Calculated properties

* CaTiSiO5 [C2/c]: r2SCAN with HSE06 band edges (remark: only lower bounds) p-type Fermi-level pinning energy relative to the valence band maximum 1.77 eV, n-type doping limit (E_CBM − EF) -0.25 eV
* ordered CdSe0.25S0.75 [R3m]: r2SCAN+rVV10 with HSE06 band edges p-type Fermi-level pinning energy relative to the valence band maximum -0.21 eV, n-type doping limit (E_CBM − EF) -0.77 eV
* c-boron nitride: r2SCAN with HSE06 band edges p-type Fermi-level pinning energy relative to the valence band maximum -0.36 eV, n-type doping limit (E_CBM − EF) 0.08 eV
* TbSF [P4/nmm]: r2SCAN with HSE06 band edges p-type Fermi-level pinning energy relative to the valence band maximum -0.04 eV, n-type doping limit (E_CBM − EF) -1.37 eV
* Sc2In4O9 [P-3c1]: r2SCAN with HSE06 band edges p-type Fermi-level pinning energy relative to the valence band maximum 0.84 eV, n-type doping limit (E_CBM − EF) -0.52 eV
* ordered AgAlTe0.5Se1.5 [C2]: r2SCAN+rVV10 with HSE06 band edges p-type Fermi-level pinning energy relative to the valence band maximum 0.08 eV, n-type doping limit (E_CBM − EF) 0.90 eV
* Al5As3S3 [Pmm2]: r2SCAN with HSE06 band edges p-type Fermi-level pinning energy relative to the valence band maximum 0.44 eV, n-type doping limit (E_CBM − EF) -0.05 eV
* MgZrIrIn [F-43m]: r2SCAN with HSE06 band edges p-type Fermi-level pinning energy relative to the valence band maximum -0.21 eV, n-type doping limit (E_CBM − EF) 0.82 eV
* AgCd2AlTe4 [I-42m]: r2SCAN+rVV10 with HSE06 band edges p-type Fermi-level pinning energy relative to the valence band maximum 0.38 eV, n-type doping limit (E_CBM − EF) 0.69 eV
* K2(OH)Br [P21/m]: r2SCAN with HSE06 band edges (remark: only lower bounds) p-type Fermi-level pinning energy relative to the valence band maximum 1.57 eV, n-type doping limit (E_CBM − EF) -0.25 eV
* wurtzite-derived Zn3WN4: r2SCAN with HSE06 band edges p-type Fermi-level pinning energy relative to the valence band maximum 0.92 eV, n-type doping limit (E_CBM − EF) 0.47 eV
* Nb2O5 [P1]: r2SCAN with HSE06 band edges p-type Fermi-level pinning energy relative to the valence band maximum 1.51 eV
* AgSO3F [P21]: r2SCAN with HSE06 band edges (remark: only lower bounds) p-type Fermi-level pinning energy relative to the valence band maximum -0.08 eV, n-type doping limit (E_CBM − EF) 2.31 eV
* aluminum orthotantalate (AlTaO4) [C2/m]: r2SCAN with HSE06 band edges (remark: only lower bounds) p-type Fermi-level pinning energy relative to the valence band maximum 1.87 eV, n-type doping limit (E_CBM − EF) 0.19 eV
* DyNbO4 [I41/a]: r2SCAN with HSE06 band edges p-type Fermi-level pinning energy relative to the valence band maximum 1.33 eV
* LaMg3Bi3 [R-3]: r2SCAN+rVV10 with HSE06 band edges p-type Fermi-level pinning energy relative to the valence band maximum 0.19 eV, n-type doping limit (E_CBM − EF) -0.06 eV
* yttrium oxytelluride (Y2O2Te) [I4/mmm]: r2SCAN with HSE06 band edges p-type Fermi-level pinning energy relative to the valence band maximum -0.06 eV, n-type doping limit (E_CBM − EF) -1.60 eV
* Zn2TaN3 [Cmc21]: r2SCAN with HSE06 band edges p-type Fermi-level pinning energy relative to the valence band maximum 1.23 eV, n-type doping limit (E_CBM − EF) 0.26 eV
* Mg5(BO3)3F [Pnma]: r2SCAN with HSE06 band edges (remark: only lower bounds) p-type Fermi-level pinning energy relative to the valence band maximum 0.86 eV, n-type doping limit (E_CBM − EF) 2.05 eV
* ScSbTe3 [Pnma]: r2SCAN+rVV10 with HSE06 band edges p-type Fermi-level pinning energy relative to the valence band maximum -0.21 eV, n-type doping limit (E_CBM − EF) 0.22 eV
* LiHo3Ge2O8F2 [C2/c]: r2SCAN with HSE06 band edges (remark: only lower bounds) p-type Fermi-level pinning energy relative to the valence band maximum 2.68 eV, n-type doping limit (E_CBM − EF) 1.79 eV
* calcium nitride fluoride (Ca2NF) [Fd-3m]: r2SCAN with HSE06 band edges p-type Fermi-level pinning energy relative to the valence band maximum 0.83 eV, n-type doping limit (E_CBM − EF) 1.09 eV
* TiSnO3 [P21/m]: r2SCAN+rVV10 with HSE06 band edges p-type Fermi-level pinning energy relative to the valence band maximum 0.52 eV, n-type doping limit (E_CBM − EF) 0.96 eV
* WO(P2O7) [C2/m]: r2SCAN+rVV10 with HSE06 band edges (remark: only lower bounds) p-type Fermi-level pinning energy relative to the valence band maximum 1.24 eV, n-type doping limit (E_CBM − EF) -1.48 eV
* LiInMo3O8 [P3m1]: r2SCAN with HSE06 band edges (remark: only lower bounds) p-type Fermi-level pinning energy relative to the valence band maximum 0.41 eV, n-type doping limit (E_CBM − EF) 0.09 eV
* YGaS3 [Ama2]: r2SCAN+rVV10 with HSE06 band edges p-type Fermi-level pinning energy relative to the valence band maximum 0.63 eV, n-type doping limit (E_CBM − EF) 0.16 eV
* BiMgVO5 [P21/c]: r2SCAN with HSE06 band edges (remark: only lower bounds) p-type Fermi-level pinning energy relative to the valence band maximum 1.17 eV, n-type doping limit (E_CBM − EF) 0.41 eV
* dithorium oxide phosphate (Th2O(PO4)2) [Cmce]: r2SCAN with HSE06 band edges (remark: only lower bounds) p-type Fermi-level pinning energy relative to the valence band maximum 1.32 eV, n-type doping limit (E_CBM − EF) 1.33 eV
* sulvanite-type Cu3TaS4 [P-43m]: r2SCAN with HSE06 band edges p-type Fermi-level pinning energy relative to the valence band maximum -0.20 eV, n-type doping limit (E_CBM − EF) 0.96 eV
* Cu2MgGeTe4 [I-42m]: r2SCAN+rVV10 with HSE06 band edges p-type Fermi-level pinning energy relative to the valence band maximum -0.10 eV, n-type doping limit (E_CBM − EF) 0.46 eV
* rock-salt barium monotelluride [Fm-3m]: r2SCAN+rVV10 with HSE06 band edges p-type Fermi-level pinning energy relative to the valence band maximum -0.45 eV, n-type doping limit (E_CBM − EF) -1.51 eV
* bismuth orthoborate (BiBO3) [P21/c]: r2SCAN with HSE06 band edges p-type Fermi-level pinning energy relative to the valence band maximum 0.81 eV